Compound  Symmetry  Functional  Result
titanium(IV) telluride  P6$_{3}$mc  r²SCAN+rVV10  worst-axis ρ$_{0λ}$ 311 ×10⁻¹⁶ Ω m²
Pd$_{5}$Pt$_{4}$Ag  P4/mmm  r2SCAN  worst-axis ρ$_{0λ}$ 14.1 ×10⁻¹⁶ Ω m²; charge-current spin polarization P$_{j}$ 10 %
Zr$_{4}$NbC$_{5}$  I4/mmm  r2SCAN  worst-axis ρ$_{0λ}$ 18.7 ×10⁻¹⁶ Ω m²
RbCu$_{2}$CrS$_{4}$  Ama2  r2SCAN  worst-axis ρ$_{0λ}$ 450 ×10⁻¹⁶ Ω m²; charge-current spin polarization P$_{j}$ 100 %